Formula & Space group & Functional & Volume [Å3/atom] \\
\hline
MnGaP$_{2}$ & I$\bar{4}$2d, tetragonal & DFT (r2SCAN) & 20 \\